Computed values

RPBE on r²SCAN geometries predicts that Mn hopping between interstitial positions in AlTiN$_2$ (I4$_1$/amd) (an ordered alloy) has a magnetic moment of Mn at the transition state of 1.20 μ_B.
PBEsol on r²SCAN geometries gives Mn on Ti's site in TiAl3 (I4/mmm) a magnetic moment on the Mn atom of 1.97 μ_B.